Calculations on Ga₆P₂As₃Sb [P-4m2, tetragonal] (+1% biaxial strain parallel to (001)) with PBEsol yield an energy relative to the unstrained cell of 1.601 meV/atom and a mean in-plane stress, positive in tension of 1.117 GPa.
With rev-vdW-DF2, we obtain for B1 PbSe (+1% biaxial strain parallel to (110)) an energy relative to the unstrained cell of 1.605 meV/atom and a mean in-plane stress, positive in tension of 0.912 GPa.
Calculations on ZrMo₂O₈ [Pmn2₁, orthorhombic] (ε_[001] = -1%, uniaxial) with PBEsol yield an energy relative to the unstrained cell of 0.545 meV/atom and a uniaxial stress, positive in tension of -0.955 GPa.
Calculations on MgGeP₂O₈ [C2/m, monoclinic] (ε_[001] = +1%, uniaxial) with r2SCAN yield an energy relative to the unstrained cell of 0.364 meV/atom and a uniaxial stress, positive in tension of 1.114 GPa.
With r2SCAN, we obtain for ordered Ge₀.₅Si₀.₅O₂ [Cmmm, orthorhombic] (-3% biaxial strain parallel to (001)) an energy relative to the unstrained cell of 27.05 meV/atom and a mean in-plane stress, positive in tension of -17.34 GPa.
With PBEsol, we obtain for antiperovskite Sr₃SnO (+1.6% strain along the [001] axis, no transverse cell relaxation) an energy relative to the unstrained cell of 1.941 meV/atom and a uniaxial stress, positive in tension of 1.436 GPa.
With PBEsol, we obtain for TlSe-type InGaTe2 [I4/mcm] (+2% biaxial strain in the (110) plane, other dimensions held) an energy relative to the unstrained cell of 5.273 meV/atom and a mean in-plane stress, positive in tension of 1.400 GPa.
Calculations on Cs₂PbBr₄ [C2/m, monoclinic] (-2% biaxial strain parallel to (010)) with r2SCAN+rVV10 yield an energy relative to the unstrained cell of 2.896 meV/atom and a mean in-plane stress, positive in tension of -0.601 GPa.
Calculations on RbCaSbI6 [P312] (+0.75% biaxial strain in the (0001) plane) with r2SCAN yield an energy relative to the unstrained cell of 0.319 meV/atom and a mean in-plane stress, positive in tension of 0.145 GPa.
Calculations on YGaN₂ [P-4m2, tetragonal] (ε_[100] = +1%, uniaxial) with r2SCAN yield an energy relative to the unstrained cell of 0.614 meV/atom and a uniaxial stress, positive in tension of 1.402 GPa.
Calculations on ordered Si₀.₅Ge₀.₁₂₅Sn₀.₃₇₅ [Pmm2, orthorhombic] (ε_biax = +1.6% in the (010) plane, all other strains zero) with MACE-MPA-0 (machine-learned potential) yield an energy relative to the unstrained cell of 5.559 meV/atom and a mean in-plane stress, positive in tension of 2.058 GPa.
With GFN1-xTB (tight binding), we obtain for cooperite (PtS) (+2.25% [110]/[001] shear strain) (remark: doubtful: it relaxed to a cell whose proportions differ from the given one's by over 8%) an energy relative to the unstrained cell of 0.519 meV/atom and a shear stress of 0.389 GPa.